Computed values

OH-terminated m-HfO2(-111) (terminal OH: 2.3 nm⁻², bridging OH: 2.3 nm⁻²), surface O atom (bonded to 3 Hf, and to Si of the adsorbate; 1.2 Å below the adsorbate-free surface's top heavy atom) beside intact adsorbed Si(OEt)4, adsorbed at an areal density of 0.76/nm²
functional: r²SCAN+rVV10
shortest O–Hf bond: 2.21 Å
longest O–Hf bond: 2.34 Å
O–Si bond length to the adsorbate: 1.83 Å